GGA-PBEsol run on Cs2CdSe2 in Ibam, orthorhombic (remark: doubtful) finished: hole effective mass m_h* harmonically averaged over directions = 1.395 m₀
HISS run on Au3Bi3Te5Se in Cm, monoclinic finished: hole effective mass m_h* harmonically averaged over directions = 0.303 m₀
GLLB-SC run on SrSnO3 in Imma, orthorhombic, +3.6% [010] uniaxial strain, lateral dimensions fixed (remark: doubtful) finished: hole effective mass m_h* harmonically averaged over directions = 1.991 m₀
HSE06+D3(BJ) run on C6H2Br2N2O in P212121, orthorhombic, at 1 GPa (remark: doubtful) finished: hole effective mass m_h* harmonically averaged over directions = 4.722 m₀
GGA-PBEsol run on OsAsSe in P21/c, monoclinic finished: hole effective mass m_h* harmonically averaged over directions = 1.150 m₀
r²SCAN run on SrPb2Te2Se in Immm, orthorhombic finished: hole effective mass m_h* harmonically averaged over directions = 0.211 m₀, Hill-averaged shear modulus G_H = 23.26 GPa, VRH Young's modulus = 59.00 GPa, polycrystalline Poisson's ratio ν (Hill average) = 0.268, polycrystalline longitudinal sound velocity = 3.281 km/s
r²SCAN run on PbZn6S7 in R3m, rhombohedral, in the unit cell of CdZn6S7 finished: hole effective mass m_h* harmonically averaged over directions = 0.810 m₀
OFR2 run on H4GeNI3 in R3, rhombohedral finished: hole effective mass m_h* harmonically averaged over directions = 0.552 m₀, 50th-percentile optical transition energy = 4.749 eV
GGA-PBEsol run on Ba2SrSn3O9 in P4/mmm, tetragonal (remark: doubtful) finished: hole effective mass m_h* harmonically averaged over directions = 1.090 m₀
TASK run on C10H7N3 in P-1, triclinic (remark: doubtful) finished: hole effective mass m_h* harmonically averaged over directions = 8.857 m₀
r2SCAN+D3(BJ) run on Hf2Sn3S4Se6 in P3m1, trigonal, (0001) biaxial strain, ε_∥ = +1.5%, ε_⊥ = 0 finished: hole effective mass m_h* harmonically averaged over directions = 0.310 m₀, strain energy = 5.106 meV atom⁻¹, mean in-plane stress (negative in compression) = 2.228 GPa
r2SCAN+rVV10 run on CS2 in P42/mnm, tetragonal (remark: doubtful) finished: hole effective mass m_h* harmonically averaged over directions = 1.147 m₀